{"compound": "cubic Ta₃PdGa₂C", "space_group": "#227", "method": "r²SCAN", "formation energy [eV per atom]": -0.61}
{"compound": "monoclinic Be₅Se₇", "space_group": "#8", "system": "without spin polarization", "method": "r2SCAN+rVV10", "formation energy [eV per atom]": -0.68}
{"compound": "tetragonal ZrW₄Cu", "space_group": "#129", "method": "r²SCAN", "formation energy [eV per atom]": -0.02}
{"compound": "monoclinic Ca₂TaN₃", "space_group": "#15", "method": "r²SCAN", "formation energy [eV per atom]": -1.40}